Calculated properties

According to rev-vdW-DF2, an ordered monolayer of the carboxylic acid C11H5F17O2 (R-COOH → RCOO* + H*, R = 1H,1H,2H,2H-perfluorodecyl, H* on a surface anion) on bare (-111)-oriented monoclinic HfO2 surface (2.29 molecules/nm², 1 per cell) (remark: this kind of calculation missed its lab check) has a height of the monolayer's topmost atom above that of the uncoated surface, excluding hydrogen atoms of 10.0 Å.

According to rev-vdW-DF2, an ordered monolayer of the amine C4H11N (R-NH2 → RNH2*, R = butyl) on Mo(110) (clean surface) (4.77 molecules/nm², 1 per cell) (remark: this kind of calculation missed its lab check) has a height of the monolayer's topmost atom above that of the uncoated surface, excluding hydrogen atoms of 6.7 Å.

According to rev-vdW-DF2, an ordered monolayer of the thiol C4H10S (R-SH → RS* + ½ H2, R = butyl) on bare Cu(100) (4.51 molecules per nm², 2 per cell) (remark: this kind of calculation missed its lab check; without the metal adatoms that real thiolates bind) has a height of the monolayer's topmost atom above that of the uncoated surface, excluding hydrogen atoms of 6.0 Å.

According to rev-vdW-DF2, an ordered monolayer of the carboxylic acid C12H22O2 (R-COOH → RCOO* + H*, R = undec-10-enyl, H* on a surface anion) on clean α-Al2O3(0001) surface (5.11 molecules/nm², 1 per cell) (remark: this kind of calculation missed its lab check) has a height of the monolayer's topmost atom above that of the uncoated surface, excluding hydrogen atoms of 15.0 Å.